Calculated properties

crystal & symmetry & method & result & experimental value \\
\hline
CdMn2UO6 & #146 & r²SCAN+U & shear modulus 42 GPa; Young's modulus 115 GPa & - \\
Ti3N4 & #63 & DFT (r2SCAN) & formation energy -1.59 eV per atom & - \\
NaCa3Ni2Co2N4 & Cmm2 & DFT (PBEsol) & magnetic moment 0.00 μB per atom & - \\
Hf2CuSi3 & Cmcm & DFT (r2SCAN) & volume 15.6 Å³ per atom & - \\
Fe2O3 & C2/m & r²SCAN+U+rVV10 & density 4.79 g/cm³; energy above competing phases 106 meV/atom & Fe2O3 (hematite, R-3c): density 5.1 g/cm³ (natural mineral) \\
Mo2Mn3Si (21-30) & #194 & r²SCAN+rVV10 & work function 4.07 eV & - \\
Os3TaO8 & #71 & DFT (r2SCAN) & density 11.05 g/cm³; energy above competing phases 96 meV/atom; cohesive energy 6.11 eV/atom; states at Fermi level 0.33 per eV per atom & - \\
WCuSi2 & #129 & DFT (r2SCAN) & formation energy -0.19 eV per atom & - \\
Li4Ni3Sn3Nb2O16 & #8 & r²SCAN+U & largest atomic moment 1.67 μB; magnetisation 0.00 T; lead of parallel spins over the best other order -3 meV per magnetic atom & - \\
Zn3MnVN4 & #1 & DFT (r2SCAN) & formation energy -0.40 eV per atom & - \\
Sm2Mn2Co15 & #166 & DFT (r2SCAN) & shear modulus 59 GPa; Young's modulus 157 GPa & - \\
Sc2HfN & C2221 & DFT (r2SCAN) & volume 17.8 Å³ per atom & - \\